DFT results

Task: estimate the r2SCAN result for the 12 O atoms (those within 4 Å of the defect) at an O vacancy holding one H (charge +1; as H on metal; the missing O was bonded to 3 In; nearest metals In at 2.0 Å, In at 2.1 Å, In at 2.2 Å, In at 3.7 Å and In at 3.7 Å) in amorphous In-Ga-O with In:Ga = 3:1 (remark: not checked against measurements; a learned potential made the glass; without the cell's charged background, about 0.2 eV higher per unit of positive charge).
Answer: average defect-induced change in the initial-state O 1s binding energy of the same atoms 0.21 eV

Task: estimate the r2SCAN result for the 14 O atoms (those within 4 Å of the defect) at interstitial H (charge -1; as H on metal; nearest metals Ga at 1.6 Å, Ga at 2.4 Å, Ga at 2.9 Å, Ga at 3.0 Å and Zn at 3.1 Å) in amorphous Ga-Zn-O with Ga:Zn = 5:1 (remark: not checked against measurements; a learned potential made the glass; usually not the lowest form at this charge; without the cell's charged background, about 0.2 eV higher per unit of positive charge).
Answer: average defect-induced change in the initial-state O 1s binding energy of the same atoms -0.21 eV

Task: estimate the PBEsol on r2SCAN geometries result for the model's 2 O atoms bonded to three Ru and one Al in the amorphous Al2O3 in a stack of Ru(0001)/a-Al2O3/Ru(0001) (remark: atoms' shifts narrowly missed their lab check; one small model of the interface; the stack has a lower, rebuilt form; the shift's zero is unsure by a few tenths of an eV).
Answer: mean O 1s initial-state CLS with respect to the average line position 3–5.5 Å from the metal in a-Al2O3 1.09 eV, lowest initial-state O 1s chemical shift referenced to the mean peak position in amorphous Al2O3 between 3 and 5.5 Å from the metal 1.07 eV and highest oxygen 1s core-level binding-energy shift (initial state) from the average over the amorphous Al2O3 region 3 to 5.5 Å from the metal 1.12 eV

Q: What does PBEsol on HSE06 geometries give for the model's 48 O atoms bonded to three Al in the amorphous Al2O3 in a stack of non-crystalline Al2O3 on (001)-oriented In2O3 in the bixbyite structure (remark: atoms' shifts narrowly missed their lab check; one small model of the interface; includes this model's interface dipole)?
A: The mean initial-state O 1s binding-energy shift (relative to the mean line inside the bixbyite In2O3) is -0.40 eV, the lowest initial-state O 1s binding-energy shift (relative to the mean line inside the bixbyite In2O3) is -1.50 eV and the highest initial-state O 1s binding-energy shift (relative to the mean line inside the bixbyite In2O3) is 0.46 eV.